DFT results

Within HSE06, Al on La's site next to interstitial O in hexagonal La2O3 (space group P-3m1) (remark: the host may rearrange around Al_La–O_i(+2); the host may rearrange around O_i(+2)) is found to have an association energy (positive if bound) for Fermi level at the host's own trapped hole's level of 0.04 eV.
Within HSE06, Li on Si's site in 4H-SiC (space group P63mc) (site 2a at 0 0 0) is found to have a luminescence band width at 300 K for capture of an electron by the defect with charge -1 of 0.36 eV.
Within HSE06, the (001) facet of potassium niobium sulfide K₃NbS₄ (space group Pnma) (S-terminated, with 2 K beneath, from the bulk band edges) is found to have an ionization potential of 5.1 eV.
A N vacancy in calcium carbodiimide (space group R-3m) (defect formation energy minimized over growth conditions) was studied in r2SCAN with HSE06 band edges, where its E_form at the VBM (q = +1) equals -1.70 eV, its E_form at the VBM (q = 0) equals 1.99 eV, its E_form at the VBM (q = -1) equals 6.28 eV, its E_form at the VBM (q = -2) equals 11.31 eV and its E_form at the VBM (q = -3) equals 16.61 eV.
Within r2SCAN with HSE06 band edges, a C atom occupying an Al lattice site in Ti-Fe-Ir-Al compound TiFeIrAl (space group F-43m) (defect formation energy minimized over growth conditions) is found to have an E_form at the VBM (q = +1) of 5.00 eV and an E_form at the VBM (q = 0) of 5.32 eV.
Within DD-RSH-CAM, a Zr atom occupying a Mg lattice site in magnesium zinc selenide MgZn₇Se₈ (space group F-43m) (remark: further charges may be stable) is found to have an emission FWHM at 300 K for hole capture in charge state +1 of 0.30 eV.
Within r2SCAN with HSE06 band edges, an Al atom occupying a Zn lattice site in LiZn(CO₃)(OH) (space group Pmn2₁) (remark: further charges may be stable) is found to have a (1+/0) charge transition level above the VBM of 3.85 eV and a (1+/0) charge transition level below the CBM of 2.07 eV.
Migration of the Ti interstitial in zincblende zinc monosulfide (q=+1, unpaired electrons: 3) was studied in r2SCAN (remark: If the spin changes on the way, to 1 unpaired electrons, the barrier in r2SCAN could be as low as 1.22 eV; If the spin changes on the way, to 1 unpaired electrons, the barrier in HSE06 could be as low as 1.34 eV), where its 3D migration barrier equals 1.48 eV.